crystal & symmetry & system & method & remark & energy of formation [eV] \\
\hline
monoclinic ordered Ta$_{0.4}$Nb$_{0.6}$Ru & No. 10 & neutral Ta monovacancy, 30 atoms per supercell, pure elements as reference & BEEF-vdW & doubtful: it includes the strain energy of another functional's geometry & 2.81 \\